Crystal, Space group, Case, Functional, Remark, Computed largest gap near E_F [eV]
PdCs2F4, #123, "strontium substitutional on cesium, 1 in 8", DFT (r2SCAN), doubtful, 1.591